Compound  Symmetry  Functional  Result
vacancy-ordered double perovskite cesium tin(IV) bromide  -  r²SCAN  mass per unit volume 4.33 g/cm^3; E_coh 2.85 eV atom⁻¹
Zr₃HgN  No. 221  PBEsol  enthalpy of formation -1.0 eV atom⁻¹